DFT (r2SCAN) predicts that HfRuGe (P-62m) has an average volume per atom of 16 Å³ per atom.